Simulation summary

When Zr2Ta3Ru (P63/mmc) is calculated with DFT (r2SCAN), the Ta quadrupolar coupling magnitude is 725 MHz, the maximum tantalum nuclear quadrupole resonance (NQR) frequency is 154 MHz, the principal EFG component V_zz at the Ru site is 4.94 ×10²¹ V/m², the asymmetry parameter of the electric field gradient at Ru is 0.00, the Ru quadrupolar coupling magnitude is 54.9 MHz and the maximum ruthenium nuclear quadrupole resonance (NQR) frequency is 16.5 MHz.

We ran r2SCAN+U on MgTiO(BO3) (P21/c) and found that its Ti quadrupolar coupling magnitude is 31.1 MHz, its maximum titanium nuclear quadrupole resonance (NQR) frequency is 6.59 MHz, its principal EFG component V_zz at the B site is 2.84 ×10²¹ V/m², its asymmetry parameter of the electric field gradient at B is 0.32, its B quadrupolar coupling magnitude is 2.79 MHz and its maximum boron nuclear quadrupole resonance (NQR) frequency is 1.42 MHz.

When C7H24NNaO5S2 (P-1) is calculated with r2SCAN+rVV10, the N quadrupolar coupling magnitude is 3.60 MHz and the maximum nitrogen nuclear quadrupole resonance (NQR) frequency is 2.79 MHz.

When BaPd2Si (Pmmn) is calculated with DFT (r2SCAN), the Pd quadrupolar coupling magnitude is 217 MHz, the maximum palladium nuclear quadrupole resonance (NQR) frequency is 64.8 MHz, the principal EFG component V_zz at the Si site is 2.30 ×10²¹ V/m² and the asymmetry parameter of the electric field gradient at Si is 0.08.

When Ni6GeAs (P4/mmm) is calculated with DFT (r2SCAN), the As quadrupolar coupling magnitude is 7.96 MHz and the maximum arsenic nuclear quadrupole resonance (NQR) frequency is 3.98 MHz.

When ErMoO4Cl (C2/m) is calculated with DFT (r2SCAN), the Cl quadrupolar coupling magnitude is 8.21 MHz and the maximum chlorine nuclear quadrupole resonance (NQR) frequency is 4.24 MHz.

We ran r2SCAN+U on K3Mg2MnF9 (P-3m1) and found that its Mn quadrupolar coupling magnitude is 3.28 MHz and its maximum manganese nuclear quadrupole resonance (NQR) frequency is 0.985 MHz.

We ran DFT (r2SCAN) on ZrIrPtIn (I-4m2) and found that its In quadrupolar coupling magnitude is 80.5 MHz and its maximum indium nuclear quadrupole resonance (NQR) frequency is 13.4 MHz.

When Ti2Rh3Zn (P4/mmm) is calculated with DFT (r2SCAN), the Zn quadrupolar coupling magnitude is 2.87 MHz and the maximum zinc nuclear quadrupole resonance (NQR) frequency is 0.861 MHz.

When Bi2Ga2Al2O9 (Pbam) is calculated with DFT (r2SCAN), the Ga quadrupolar coupling magnitude is 12.5 MHz, the maximum gallium nuclear quadrupole resonance (NQR) frequency is 7.19 MHz, the principal EFG component V_zz at the Al site is -0.88 ×10²¹ V/m², the asymmetry parameter of the electric field gradient at Al is 0.58, the Al quadrupolar coupling magnitude is 3.12 MHz and the maximum aluminum nuclear quadrupole resonance (NQR) frequency is 0.884 MHz.

We ran r2SCAN+U on RbVOF3 (Pbam) and found that its V quadrupolar coupling magnitude is 5.12 MHz, its maximum vanadium nuclear quadrupole resonance (NQR) frequency is 1.09 MHz, its principal EFG component V_zz at the O site is -2.34 ×10²¹ V/m², its asymmetry parameter of the electric field gradient at O is 0.57, its O quadrupolar coupling magnitude is 1.45 MHz and its maximum oxygen nuclear quadrupole resonance (NQR) frequency is 0.412 MHz.

When Mo2Pt9Zn (P4/mmm) is calculated with DFT (r2SCAN), the Zn quadrupolar coupling magnitude is 2.48 MHz and the maximum zinc nuclear quadrupole resonance (NQR) frequency is 0.743 MHz.